crystal; space group; theory; minimum Pd–Ge interatomic distance [Å]; minimum U–Pd interatomic distance [Å]
UPdGe; Pnma; r2SCAN; 2.57; 3.02